With r²SCAN, we obtain for the (10-1) surface plane of Ag8 In3 (P2<sub>1</sub>/m) a surface energy of 0.77 J/m2.
With r²SCAN, we obtain for the (10-1) surface of RhSi29N40 (Pm) (remark: may be polar) a surface energy of 2.41 J/m2.
With r2SCAN+rVV10, we obtain for the (010) surface plane of Sb1 Sc1 Zr2 (Cmcm) a surface energy of 1.07 J/m2.
Calculations on the (105) surface plane of Hf4 N5 Sc1 (Immm) with r²SCAN yield a surface energy of 1.66 J/m2.
With r²SCAN, we obtain for the (112) surface plane of Al4 Nb2 Sc1 (I4/mmm) a surface energy of 1.85 J/m2.
Calculations on the (010) surface plane of Se2 Te1 Zn3 (Cc) with r2SCAN+rVV10 yield a surface energy of 0.47 J/m2.
With r2SCAN+rVV10, we obtain for the (112) surface plane of Al1 Th2 (I4/mcm) a surface energy of 1.50 J/m2.
Calculations on the (213) surface plane of Ge10 Sc11 (I4/mmm) with r²SCAN yield a surface energy of 1.30 J/m2.
With r²SCAN, we obtain for the (321) surface plane of CuAl2-type Mo<sub>2</sub>B a surface energy of 3.27 J/m2.
With r2SCAN+rVV10, we obtain for the (20-1) surface of TiTaMo (C2/m) a surface energy of 2.74 J/m2.
With r²SCAN, we obtain for the (10-10) surface plane of Al2 C2 Hf3 Ta1 (P3m1) a surface energy of 2.02 J/m2.
With r²SCAN, we obtain for the (10-10) surface plane of In3 Rh2 Ti3 (P-62m) a surface energy of 1.49 J/m2.
With r²SCAN, we obtain for the (11-20) surface plane of B1 Ge3 Hf5 (P6<sub>3</sub>/mcm) a surface energy of 1.95 J/m2.
With r²SCAN, we obtain for the (11-23) surface plane of C1 Hf6 N1 (P-31c) a surface energy of 2.22 J/m2.
Calculations on the (110) surface plane of CsCl-type YCu with r²SCAN yield a surface energy of 1.16 J/m2.
Calculations on the (130) surface of Sc4TeS2 (Cmcm) with r2SCAN+rVV10 yield a surface energy of 0.88 J/m2.
With r2SCAN+rVV10, we obtain for the (012) surface plane of β-K2SO4-type Rb<sub>2</sub>MoO<sub>4</sub> a surface energy of 0.39 J/m2.
With r²SCAN, we obtain for the (110) surface plane of Au1 In1 Zr6 (Pm-3) a surface energy of 1.94 J/m2.
Calculations on the (010) surface plane of ordered Mg<sub>0.4</sub>Cd<sub>0.6</sub>Se (Cmc2<sub>1</sub>) with r²SCAN yield a surface energy of 0.39 J/m2.
Calculations on the (0001) surface plane of Pt2 Y1 Zn3 (P6/mmm) with r²SCAN yield a surface energy of 1.50 J/m2.
With r2SCAN+rVV10, we obtain for the (101) surface plane of Cd1 Se3 Zn2 (Cc) a surface energy of 0.52 J/m2.
Calculations on the (102) surface of Ti4Ta2Nb5 (P-1) with r²SCAN yield a surface energy of 2.14 J/m2.
With r²SCAN, we obtain for the (20-21) surface plane of Ge1 Ni3 Ta2 (P6<sub>3</sub>/mmc) a surface energy of 2.50 J/m2.
Calculations on the (101) surface of Cu16MgZn7Ge8S32 (P-42m) with r²SCAN yield a surface energy of 0.57 J/m2.
Calculations on the (10-11) surface plane of N1 O1 Ti3 (R3c) with r²SCAN yield a surface energy of 2.23 J/m2.
With r2SCAN+rVV10, we obtain for the (010) surface plane of Cs2 O4 Ru1 (Pnma) a surface energy of 0.33 J/m2.
Calculations on the (20-1) surface plane of Cr1 Mn1 Zr1 (Pm) with r²SCAN yield a surface energy of 2.02 J/m2.
Calculations on the (001) surface plane of C3 Ta2 V2 (C2/m) with r²SCAN yield a surface energy of 2.41 J/m2.
Calculations on the (001) surface plane of Ge1 Hf1 Ti2 (Cmcm) with r2SCAN+rVV10 yield a surface energy of 2.33 J/m2.
With r²SCAN, we obtain for the (101) surface plane of orthorhombic PtSi (Pnma) a surface energy of 1.40 J/m2.
Calculations on the (112) surface of NiRhAs (Pnma) (no spin) with r²SCAN yield a surface energy of 1.36 J/m2.
With r²SCAN, we obtain for the (015) surface plane of Hf1 Rh6 Y5 (Immm) a surface energy of 1.44 J/m2.